Al3Au2PtZr2Hf in Amm2 by OFR2 → reflectance (589 nm) 51.99 %, 589 nm refractive index 3.541, extinction coefficient κ (λ = 589 nm) 2.981, 193 nm refractive index 1.917, extinction coefficient κ (λ = 193 nm) 2.237